Formula, Symmetry, Case, Functional, Result
Mo3WS7Te, "Pm, no. 6", "bismuth on the molybdenum site (Bi_Mo) (site 2 of 3), on 1 of 12 sublattice sites", r2SCAN+D3(BJ), lattice constant a 5.640 Å; lattice constant b 3.270 Å; lattice constant c 12.65 Å; mean distance from the doped site to its 6 nearest neighbours 2.711 Å; change in volume per atom 2.846 %
intermetallic TiCoNiZn, "I-4m2, no. 119", -, r2SCAN, lattice constant a 3.906 Å; lattice constant c 6.332 Å; density 7.938 g/cm³; mean distance to the nearest neighbour 2.514 Å; mean distance from Ti to its 12 nearest neighbours 2.597 Å